First-principles data

Crystal & Space group & Case & Functional & Remark & Surface formation energy [J m-2] \\
\hline
monoclinic Li$_2$BiAsS$_4$ (150) & P2$_1$ & - & r²SCAN+D4 & may be polar & 0.40 \\
orthorhombic GaAlO$_3$ (001) & Pna2$_1$ & - & r2SCAN & may be polar & 1.78 \\
rhombohedral CaLa$_4$O$_2$N$_3$ (0001) & R$\bar{3}$m & - & r²SCAN+rVV10 & - & 1.39 \\
rhombohedral Ta$_2$C (ditantalum carbide) & R$\bar{3}$m & (10$\bar{1}$7) slab & r2SCAN & - & 3.01 \\
ZrTaCuGeSi2Se & P4/nmm & (001) surface & r2SCAN & - & 0.14 \\
trigonal Zr$_8$Ru$_2$N$_5$ (0001) & P$\bar{3}$m1 & - & r2SCAN & - & 1.81 \\
orthorhombic Cu(NO$_3$)$_2$ (cupric nitrate) & Fdd2 & (110) slab & r²SCAN+U+rVV10 & perhaps lowered by a distortion & 0.26 \\
orthorhombic Sr$_4$Ti$_4$O$_{11}$ (211) & Amm2 & - & r2SCAN & - & 1.16 \\
orthorhombic SrRhAl$_4$ (001) & Cmcm & - & r2SCAN & - & 0.94 \\
rhombohedral InGeTe$_2$ (21$\bar{3}$4) & R$\bar{3}$m & - & r²SCAN+rVV10 & - & 0.41 \\
hexagonal ScCuGe (10$\bar{1}$1) & P$\bar{6}$2m & - & r2SCAN & - & 1.66 \\
triclinic CeHf$_3$O$_8$ (1$\bar{1}$1) & P1 & - & r2SCAN & may be polar & 1.40 \\